dehydrated a-SiO2 (strained, exposed Si sites, 1.4 free OH nm⁻²), C atom (bonded to O and 2 C; one of 2 alike) of intact adsorbed acetylacetone (enol), coverage 0.69 × 10¹⁴ cm⁻² by PBEsol ΔSCF on r2SCAN+rVV10 geometries (remark: not checked against measurements; one small patch, and a learned potential made the glass; the surface is metastable, as it has a lower form; at best metastable, as a reacted form is lower; less sure, as electrons probably drifted into a level that the hole pulls down) => ΔEB C 1s vs. gas-phase Hacac C bonded to O and 2 C (C–O 1.25 Å, C–C 1.43–1.50 Å) 0.86 eV